Calculated properties

* FrPt2Se3 (space group R-3m): r2SCAN with spin–orbit coupling VB spin splitting 0.00 meV, linear spin-splitting coefficient for holes 0.00 eV Å, energy separation of the spin-split conduction bands 0.00 meV, spin-splitting coefficient α for conduction electrons 0.00 eV Å
* Ga2TeSe2 (space group I41md): r2SCAN with spin–orbit coupling VB spin splitting 0.00 meV, energy separation of the spin-split conduction bands 1 meV, spin-splitting coefficient α for conduction electrons 0.13 eV Å